[hybrid DFT (HSE06)] CuV2O6 (P-1, #2), +1% uniaxial deformation along [001]: volume per atom = 13 Å3/atom